First-principles data

NbPd2 intermetallic [I4/mmm, tetragonal], (110) surface, 11.8 Å film; SCAN+rVV10 (remark: doubtful: it includes the strain energy of another functional's geometry); surface energy 2.1 J/m2
Al6NAsSb4 [C2, monoclinic]; LDA; bulk modulus 70 GPa
Ta4Rh5 intermetallic [I4/mmm, tetragonal]; PBEsol; lowest optical phonon at the zone centre (negative if imaginary) 75.52 cm⁻¹
Zn3Ga5 intermetallic [R-3m, rhombohedral], Ag_Zn, 1 in 12; HSE06 (remark: doubtful: it includes the strain energy of another functional's geometry); substitution energy -0.1 eV